DFT results

When orthorhombic V$_{4}$CrRu$_{3}$ in Pmmm is calculated with r2SCAN, the ε$_{2}$ at 3 eV excluding the intraband (Drude) term is 33 and the ε$_{2}$ at 5 eV excluding the intraband (Drude) term is 12.